Calculated properties

compound  symmetry  system  theory  remark  result  experiment
Ti2S3 (titanium(III) sulfide)  #163  neutral S monovacancy, 40-atom supercell  PBEsol  -  D(E) averaged from about 0.4 eV below to about 0.4 eV above EF 0.644 states/eV per atom  -
HfZrTi2Se8  -  ultrathin sheet  PBEsol  -  work function φ 5.33 eV  -
zincblende zinc sulfide  #216  -  LDA  -  calculated largest spacing between adjacent energy levels near the Fermi level 2.155 eV; calculated energy separation between the highest filled and lowest empty states 2.155 eV  band gap 3.6 eV (β, 0 K)
(001)-oriented Ta5Mo2 surface  #12  film 14.3 angstroms in thickness  r2SCAN+SOC  doubtful: it includes the strain energy of another functional's geometry  surface energy γ 3.14 J/m^2  -
(110)-oriented Ti5Ru4Al surface  #123  film 4.3 angstroms in thickness  PBEsol+DMFT  -  largest screened d-shell local moment in the paramagnetic phase 0.175 μ_B; largest unscreened (instantaneous) d-shell local moment 1.608 μ_B; mass enhancement m*/m 1.156  -
HfZr3S4Se4  P3m1  neutral S vacancy (next to 1 Hf and 2 Zr), 36-atom cell, from the pure elements  LDA  doubtful: it includes the strain energy of another functional's geometry  ΔEf 3.21 eV  -
Sr3InO  #221  Ga replacing In, 1 out of 8  r2SCAN  -  D(E) averaged from about 0.4 eV below to about 0.4 eV above EF 0.629 states/eV per atom  -
(100)-oriented SrV3O8 surface  #12  film 12.9 angstroms in thickness  SevenNet-l3i5 (machine-learned potential)  -  surface energy γ 1.05 J/m^2  -